DFT results

Q: What does vdW-DF3-opt1 give for Sr4Zn (I4/m) (remark: doubtful: it includes the strain energy of another functional's geometry)?
A: The formation energy is -0.06 eV/atom.

Q: What does DFT-r2SCAN give for a neutral F vacancy in LuF3 (Pm-3m) (32-atom cell) (remark: doubtful: the result may have an error that comes from the set-up or the analysis)?
A: The largest spin moment on one atom is 0.045 μB.

Q: What does evGW0@r²SCAN give for Bi2Br3ILa2O4 (I4mm)?
A: The onset of strong absorption (10 per μm) is 5.011 eV, the reflectance at 589 nm is 14.74 %, the refractive index at 589 nm is 2.246, the extinction coefficient at 589 nm is 0.000, the refractive index at 193 nm is 3.059 and the extinction coefficient at 193 nm is 1.222.

Q: What does DFT-PBEsol give for substitutional Sb on the Se site (site 1 of 2) in AlGaMgSe2Te2 (P1) (site fraction 1/10)?
A: The net spin moment of the cell is 1 μB and the largest spin moment on one atom is 0.282 μB.

Task: estimate the DFT-PBEsol result for neutral interstitial Si in NaS7SiY3 (P6_3) (supercell size: 24 atoms, reference: pure elements).
Answer: formation energy 3.38 eV

Q: What does DFT-r2SCAN give for a neutral Fe-on-Tl antisite in Tl2Fe3S4 (C2/m) (36-atom cell)?
A: The density of states within about 0.4 eV of the Fermi level is 0.442 states/eV per atom, the spin polarisation near the Fermi level is -23.29 %, the net spin moment of the cell is 48.95 μB and the largest spin moment on one atom is 3.411 μB.

Q: What does r²SCAN+SOC give for a PtTa8(100) slab (I4/mmm) (d_slab = 19.2 Å) (remark: doubtful: it includes the strain energy of another functional's geometry)?
A: The surface energy is 3.34 J/m2.

Task: estimate the r²SCAN+rVV10 result for substitutional Au on the Pt site in NbPt2 (Immm) (site fraction 1/18).
Answer: density of states within about 0.4 eV of the Fermi level 0.519 states/eV per atom

Q: What does HSE03 give for a thin (100)-oriented layer of RhRu5Ta6 (approximately 12 Å in thickness, {110}-oriented in the parent tetragonal frame, manganese in place of the outermost ruthenium)?
A: The net magnetic moment is 0.49 μB/atom.

Task: estimate the DFT-r2SCAN result for a CaGa3Rh(100) slab (I4mm) (d_slab = 10.5 Å).
Answer: work function 3.89 eV

Task: estimate the MS1 result for the (110) surface of calcium silicon nitride (CaSiN2) (I-42d) (d_slab = 9.2 Å).
Answer: electron affinity 1.32 eV

Q: What does PET-OMat-S (machine-learned potential) give for BaPdTe (I41md)?
A: The formation energy is -1.19 eV/atom.

Q: What does HISS give for a neutral Ar interstitial in La2AuGe (P21/m) (32-atom cell)?
A: The density of states within about 0.4 eV of the Fermi level is 0.684 states/eV per atom.

Task: estimate the SOGGA11 result for substitutional Ga on the Zn site in CaO2Zn (P3_121) (site fraction 1/9) (remark: doubtful: it includes the strain energy of another functional's geometry).
Answer: substitution energy 0.58 eV

Task: estimate the DFT-r2SCAN result for TaNb3Pt8 (Immm).
Answer: formation energy -0.76 eV/atom

Task: estimate the DFT-HSE06 result for GaInN3Sc (Cc).
Answer: computed band gap 2.97 eV

Q: What does DFT-PBEsol give for substitutional Zn on the Al site (site 1 of 2) in Al4GaN2P3 (I-4m2) (site fraction 1/20) (remark: doubtful)?
A: The net spin moment of the cell is 0.359 μB and the largest spin moment on one atom is 0.034 μB.

Q: What does DFT-HSE06 give for the (110) surface of Co2ZnSi (P4/mmm) (3.8 Å film)?
A: The work function is 4.70 eV.

Task: estimate the LAK result for 1T-NbS2 (P-3m1).
Answer: density of states within about 0.4 eV of the Fermi level 0.507 states/eV per atom

Task: estimate the DFT-r2SCAN result for Hg3Te5Zn2 (C2).
Answer: lattice constant a 14.22 Å, lattice constant b 6.390 Å and lattice constant c 10.05 Å

Q: What does MACE-MPA-0 (machine-learned potential) give for Te substituting for Br (site 1 of 2) in KSr2InBr6 (R3) (1 in 18)?
A: The substitution energy is 2.30 eV.

Task: estimate the DFT-HSE06 result for substitutional Si on the Bi site in BiCl6Li2Rb (R-3) (site fraction 1/4).
Answer: lattice constant a 6.586 Å, lattice constant c 23.68 Å, mean distance from the doped site to its 6 nearest neighbours 2.397 Å and change in volume per atom -2.786 %

Task: estimate the DFT-r2SCAN result for Si substituting for Ga in PtAuGa2 (P-3m1) (8.33% Si).
Answer: density of states within about 0.4 eV of the Fermi level 0.366 states/eV per atom

Q: What does SCAN give for MgCd3Te3Se (R3m)?
A: The mean electron effective mass is 0.12 m_e.